Calculations on Ag replacing Zn neighboring a Zn-site vacancy (Ag_Zn–V_Zn) in ZnO (zinc oxide) (charge -2, spin 1/2, about Cs symmetry, nucleus: Zn with 4 O at 1.89 to 2.00 Å, 2.96 Å from the atom with the most spin, mean of 2 alike) with DD-PBE0 on HSE06 geometries (remark: the isotropic part lacks core polarization) yield an isotropic ⁶⁷Zn hyperfine coupling a of -3.49 MHz and an axial ⁶⁷Zn hyperfine coupling b (A∥ = a + 2b) of 0.42 MHz.